crystal  symmetry  method  formation enthalpy [eV per atom]
tetragonal K₅Se₃  I4/m  r²SCAN+rVV10  -1.3
orthorhombic LaIr₂B₂  Fddd  r2SCAN meta-GGA  -0.8
monoclinic Rb₂Tl₃PuO₆  C2/m  r2SCAN meta-GGA  -1.7
Fe6NiIr  Cmmm  r2SCAN meta-GGA  -0.1
monoclinic Na₇Al₂Sb₅  P2₁/m  r²SCAN+rVV10  -0.5
orthorhombic K₆GaP₅  Pmmn  r²SCAN+rVV10  -0.6
triclinic Li₂CaNpCl₈  P-1  r²SCAN+rVV10  -2.3
monoclinic CsVHP₃O₁₀  C2/c  r²SCAN+U  -2.4
monoclinic Rb₂TlPuCl₆  P2₁/c  r²SCAN+U  -2.1
RbK(NH2)2  Pm  r²SCAN+rVV10  -0.4
rhombohedral NiIr₃  R-3m  r2SCAN meta-GGA  0.0
trigonal LiPdCd  P3m1  r2SCAN meta-GGA  -0.4
monoclinic Li₃Rh₂PaS₆  C2/m  r2SCAN meta-GGA  -1.3
orthorhombic GeAs₂Te₄  Pnma  r²SCAN+rVV10  0.0
triclinic Rb₂Cd₃Sn₂S₈  P-1  r²SCAN+rVV10  -0.8
Fe3Ir  P2/m  r2SCAN meta-GGA  -0.1
rhombohedral NaMg₂NpO₆  R3  r2SCAN meta-GGA  -2.7
tetragonal Mg₄Au₅Zn  P4/mmm  r2SCAN meta-GGA  -0.5
tetragonal SrCaMg₂Bi₄  I4mm  r²SCAN+rVV10  -0.7
tetragonal SrTiPd₂  P4/mmm  r2SCAN meta-GGA  -0.5
rhombohedral Pr₃Mn₂Sb₃O₁₄  R-3m  r²SCAN+U  -2.6
tetragonal BaLa₂CdO₅  I4/mcm  r2SCAN meta-GGA  -2.9
trigonal CaPbVCl₆  P-31c  r²SCAN+U+rVV10  -1.9
monoclinic C₂H₇FeO₈P  P2₁/c  r²SCAN+U+rVV10  -1.3